## MgAl2O4 spinel(311) surface [Fd-3m]
r2SCAN meta-GGA results
remark: may be polar
specific surface energy: 2.04 J m-2
lab value: MgAl2O4 (spinel, Fd-3m): mean surface energy = 1.8 J/m² (surface enthalpy, average over faces, derived indirectly, oxide melt solution calorimetry)

## K3WN3(22-1) surface [C2/m]
r2SCAN meta-GGA results
specific surface energy: 0.42 J m-2

## Rh2As [Fm-3m], (331) surface
r2SCAN meta-GGA results
specific surface energy: 1.70 J m-2

## Bi3O3S [R-3], (11-23) surface
r2SCAN meta-GGA results
remark: perhaps lowered by a distortion
specific surface energy: 0.26 J m-2

## BiAsTeSeS [R3m], (11-20) surface
r2SCAN+rVV10 results
remark: perhaps lowered by a distortion
specific surface energy: 0.36 J m-2

## ZnPtO2(201) surface [P-4m2]
r2SCAN meta-GGA results
specific surface energy: 1.29 J m-2

## Sc2TiPt6Al3(116) surface [I4/mmm]
r2SCAN meta-GGA results
specific surface energy: 1.26 J m-2

## Ge2SeS(11-20) surface [R3m]
r2SCAN+rVV10 results
specific surface energy: 0.43 J m-2

## SrPb4Te5(110) surface [I4/m]
r2SCAN+rVV10 results
specific surface energy: 0.42 J m-2

## TaMo3 [Imma], (011) surface
r2SCAN meta-GGA results
specific surface energy: 3.30 J m-2

## KTiAs(001) surface [P4/nmm]
r2SCAN meta-GGA results
specific surface energy: 0.13 J m-2

## ZrIrIn(10-11) surface [P-62m]
r2SCAN meta-GGA results
specific surface energy: 1.60 J m-2

## monoclinic ZrO2 [P21/c], (111) surface
r2SCAN+rVV10 results
specific surface energy: 1.57 J m-2
lab value: ZrO2 (monoclinic, P21/c): mean surface energy = 1.9 J/m² (surface enthalpy, derived from experimental data)

## Ag3In8Ga(101) surface [P422]
r2SCAN meta-GGA results
specific surface energy: 0.53 J m-2

## PbTh2O2(01-12) surface [P-3m1]
r2SCAN meta-GGA results
specific surface energy: 0.79 J m-2

## Al2O3 [R3m], (01-15) surface
r2SCAN meta-GGA results
specific surface energy: 1.54 J m-2
lab value: Al2O3 (phase not stated): mean surface energy = 0.905 J/m² (face)

## NiPd(BO3)2(10-14) surface [R-3]
r2SCAN+U results
specific surface energy: 1.17 J m-2

## TlTaO3F2(310) surface [Cc]
r2SCAN meta-GGA results
specific surface energy: 0.76 J m-2

## CsAlS2(110) surface [C2/c]
r2SCAN meta-GGA results
specific surface energy: 0.14 J m-2

## Na8Li(CN2)3(N3)3(101) surface [P4/mmm]
r2SCAN meta-GGA results
specific surface energy: 0.33 J m-2

## Sr3LaO4(100) surface [Pm-3m]
r2SCAN meta-GGA results
specific surface energy: 0.60 J m-2

## CsKPdP2(130) surface [Cmcm]
r2SCAN+rVV10 results
specific surface energy: 0.41 J m-2

## Ta3B2(210) surface [P4/mbm]
r2SCAN meta-GGA results
specific surface energy: 3.57 J m-2

## CsNbO2F2 [Pc], (102) surface
r2SCAN meta-GGA results
specific surface energy: 0.52 J m-2